Computed values

| formula | theory | remark | lattice thermal conductivity along the least conductive direction at 600 K (BTE, r2SCAN+U) [W/(m K)] | average lattice thermal conductivity at 600 K (r2SCAN+U) [W/(m K)] |
|---|---|---|---|---|
| zircon-type uranous silicate | Boltzmann equation in r2SCAN+U | without scattering by spins | 6.56 | 7.00 |